DFT results

r2SCAN meta-GGA run on ScHfNiIr5 intermetallic (P4/mmm, tetragonal), element: Ni finished: average Ni 2p3/2 screening shift = -0.40 eV
r2SCAN meta-GGA run on Nb4NiGe (niobium nickel germanide) (P4/mcc, tetragonal), element: Ni finished: average Ni 2p3/2 screening shift = -0.37 eV
r2SCAN meta-GGA run on LaNi (Cmcm), element: Ni finished: average Ni 2p3/2 screening shift = -0.11 eV
r2SCAN meta-GGA run on La2NiN2 (I4/mmm), element: Ni finished: average Ni 2p3/2 screening shift = 0.01 eV
r2SCAN meta-GGA run on ScNi4Ga (F-43m), element: Ni finished: average Ni 2p3/2 screening shift = -0.25 eV
r2SCAN meta-GGA run on TbNiSi3 (Cmmm), element: Ni finished: average Ni 2p3/2 screening shift = 0.12 eV